Calculated properties

We ran r²SCAN molecular dynamics on the recoil ejection of Hf from the surface of amorphous HfO2 with 6.7 OH per nm², then modified (OH replaced by Br: 3.3 per nm²) (kick along the outward normal to the Hf atom, which has 5 Hf-O and 2 Hf-Br bonds to the surface and lies 3.55 Å below the highest atom, 1.19 nm² cell at 0 K) (remark: not checked against measurements; a learned potential made the glass) and found that its estimated kinetic energy of outward center-of-mass motion of escaped HfBrO(OH) for a recoil of 23.66 eV is 1.47 eV, its estimated kinetic energy of outward center-of-mass motion of escaped HfBrO(OH) for a recoil of 26.68 eV is 3.62 eV and its estimated kinetic energy of outward center-of-mass motion of escaped HfBrO(OH) for a recoil of 33.35 eV is 8.74 eV.